[r2SCAN meta-GGA] Mg2Ru5SiP2 (space group P4/mbm, No. 127): color coordinate L* = 72, a* (CIELAB colour) = -4, color parameter b* = -1, C* = 4
[r2SCAN meta-GGA] Ta2MoPd (space group P4/mmm): color coordinate L* = 79, a* (CIELAB colour) = -1, color parameter b* = -3, C* = 3
[r2SCAN+rVV10] AuBi2 (space group P-3m1, No. 164): color coordinate L* = 93, a* (CIELAB colour) = -2, color parameter b* = 0.00, C* = 2
[r2SCAN meta-GGA] YMg6Ag4 (space group P-6m2, No. 187): color coordinate L* = 84, a* (CIELAB colour) = 1, color parameter b* = -1, C* = 1
[r2SCAN meta-GGA] Cr2RhB2 (space group Immm, No. 71): color coordinate L* = 81, a* (CIELAB colour) = -5, color parameter b* = 4, C* = 7
[r2SCAN meta-GGA] Sc2AgAu2Zn3 (space group P-4m2, No. 115): color coordinate L* = 76, a* (CIELAB colour) = 7, color parameter b* = 13, C* = 15
[r2SCAN meta-GGA] LaPd (space group Pnma): color coordinate L* = 77, a* (CIELAB colour) = 2, color parameter b* = 12, C* = 12
[r2SCAN meta-GGA] FePt2 (space group Immm, No. 71): color coordinate L* = 84, a* (CIELAB colour) = 0.00, color parameter b* = 0.00, C* = 0.00
[r2SCAN meta-GGA] Fe4Si (space group I4/m): color coordinate L* = 78, a* (CIELAB colour) = 0.00, color parameter b* = 2, C* = 2
[r2SCAN meta-GGA] BaPd2AuP (space group P4/nmm, No. 129): color coordinate L* = 75, a* (CIELAB colour) = -1, color parameter b* = 7, C* = 8
[r2SCAN+U] cobalt dioxide (space group Pbcn, No. 60): color coordinate L* = 62, a* (CIELAB colour) = 3, color parameter b* = -1, C* = 3
[r2SCAN meta-GGA] DyNiGa2 (space group Cmcm, No. 63): color coordinate L* = 78, a* (CIELAB colour) = 5, color parameter b* = 7, C* = 8
[r2SCAN meta-GGA] Mg14ZnAl (space group P4/mmm): color coordinate L* = 96, a* (CIELAB colour) = 0.00, color parameter b* = 0.00, C* = 0.00
[r2SCAN+rVV10] platinum ditelluride (space group Cmcm, No. 63): color coordinate L* = 84, a* (CIELAB colour) = 0.00, color parameter b* = 2, C* = 2
[r2SCAN meta-GGA] Sc2TaB6 (space group P6/mmm, No. 191): color coordinate L* = 74, a* (CIELAB colour) = -2, color parameter b* = -1, C* = 2
[r2SCAN meta-GGA] Ca4AuInN2 (space group Amm2, No. 38): color coordinate L* = 67, a* (CIELAB colour) = 1, color parameter b* = -5, C* = 5
[r2SCAN meta-GGA] Fe5Co3 (space group P4/mmm, No. 123): color coordinate L* = 78, a* (CIELAB colour) = 2, color parameter b* = 0.00, C* = 2
[r2SCAN meta-GGA] Y4GaSe3 (space group Pm-3m, No. 221): color coordinate L* = 64, a* (CIELAB colour) = 7, color parameter b* = -1, C* = 7
[r2SCAN meta-GGA] Ca2Cu3ZnP4 (space group P-4m2, No. 115): color coordinate L* = 67, a* (CIELAB colour) = -5, color parameter b* = -5, C* = 7
[r2SCAN meta-GGA] La3IrPt2Zn3 (space group P-62m, No. 189): color coordinate L* = 74, a* (CIELAB colour) = 12, color parameter b* = 4, C* = 12
[r2SCAN meta-GGA] Ru5Ir3 (space group Pmm2, No. 25): color coordinate L* = 86, a* (CIELAB colour) = -1, color parameter b* = -2, C* = 2
[r2SCAN+rVV10] Ba3Cd2As4 (space group C2/m): color coordinate L* = 69, a* (CIELAB colour) = -3, color parameter b* = 0.00, C* = 3
[r2SCAN meta-GGA] ordered Sr0.5Ca2.5Cd2 (space group P4/mmm, No. 123): color coordinate L* = 79, a* (CIELAB colour) = 3, color parameter b* = 4, C* = 5
[r2SCAN meta-GGA] La2AuGe3 (space group Fmmm): color coordinate L* = 74, a* (CIELAB colour) = 2, color parameter b* = 3, C* = 4